Simulation summary

WS₂, vanadium replacing tungsten in a sheet, 25% V-doped by DFT (LDA) => work function 5.95 eV
Ir2PdCuB2 (Cc) by PET-MAD-S 1.6 (machine-learned potential) => bulk modulus 220 GPa
In₄AlP₅ (R3m, No. 160), germanium replacing phosphorus (Ge_P) (site 1 of 5), 20% Ge-doped by rVV10 => calculated gap between filled and empty levels 0.000 eV
Al2In3GaSe6, sheet by PET-MAD-S 1.6 (machine-learned potential) => energy of formation -0.72 eV per atom
B1 TiC(110), thickness t = 15.3 Å by WC => density of states within about 0.2 eV of the Fermi level 0.325 states/eV per atom
Sn2SiGe3N8 (Pm) by PET-OMAD-S (machine-learned potential) => shear modulus (Hill average) 63.11 GPa, Young's modulus (Hill average) 167.1 GPa, highest zone-centre vibration of the computed cell 922.4 cm⁻¹, energy of mixing from Si3Ge3N8 and Sn3Ge3N8 in the Pm structure 12.47 meV/atom
1T-HfSe2 (P-3m1) by PBE+D3(BJ) => volume 24.2 Å³ per atom
WAu₇ (Im3̄m, No. 229) by PET-OMat-S (machine-learned potential) => energy of formation 0.36 eV per atom
Mg₂Sn (P6̄2m, No. 189), neutral magnesium-site vacancy (V_Mg) (next to 8 Mg and 4 Sn), 36-atom supercell by DFT (LDA) => mean outward shift of the defect site's first shell of neighbours -0.052 Å, largest shift of a host atom 0.203 Å
Ga₂AsBi (R3m, No. 160) by DFT-PBE (remark: doubtful: it includes the strain energy of another functional's geometry) => energy of formation -0.09 eV per atom
GeSb₂Te₄ (R3m, No. 160), isolated sheet, 1L by DFT (LDA) => calculated smallest direct gap 0.532 eV
MgZn₄S₅(112̄0) (R3m, No. 160), thickness t = 3.8 Å by DFT (LDA) => electron affinity 3.49 eV
MgSnN₂(112̄0) (R3m, No. 160), thickness t = 6.8 Å by DFT-PBEsol => mean distance to the nearest neighbour 2.004 Å, distance between the film's outermost nuclei 5.311 Å, shortest distance between two atoms 1.935 Å
BiSbSe₂Te, silicon replacing antimony (Si_Sb) in a sheet, 1 of 7 replaced by DFT-r2SCAN => net spin moment of the cell 1 μB, largest spin moment on one atom 0.205 μB
Pt₂GeSi(100) (Pmma, No. 51), thickness t = 9.8 Å by r²SCAN+rVV10 (remark: doubtful) => work function 4.91 eV
ScYAlN₃(112̄0) (P3m1, No. 156), thickness t = 7.9 Å by DFT-PBEsol => ionization potential 3.17 eV
Al₄Sb₃P (P4̄2m, No. 111), neutral antimony interstitial (Sbᵢ), -1% biaxial strain in the (001) plane, 32-atom supercell by DFT-PBEsol (remark: doubtful: the moment doesn't fit the electron count, so bands are partly filled on this k-mesh) => net spin moment of the cell 0.828 μB, largest spin moment on one atom 0.132 μB
theta-Al₂O₃ by HSE06@PBE => calculated band gap 6.18 eV [measured: band gap = 7.4 eV (θ)]
RhCo (P63/mmc), (10-10) surface, 4.6 Å film by DFT-PBE => surface energy 1.93 J/m²
Li₂Mg₄CoAu (R3̄m, No. 166) by WC => density of states within about 0.2 eV of the Fermi level 0.527 states/eV per atom
HfFeGe (P6̄2m, No. 189) by DFT-PBEsol => energy of formation -0.64 eV per atom
B1 PbTe, neutral oxygen interstitial (Oᵢ), tellurium-rich, 32 atoms/cell by MACE-MPA-0 (machine-learned potential) => defect formation energy -0.83 eV
AlWCN (P3m1, No. 156), neutral tungsten-site vacancy (V_W), 36-atom supercell by DFT-PBE => mean outward shift of the defect site's first shell of neighbours 0.073 Å, largest shift of a host atom 0.198 Å
Cu3In2AlO6 (C2/m), (100) surface, 15.2 Å film by DFT-PBEsol => electron affinity 4.61 eV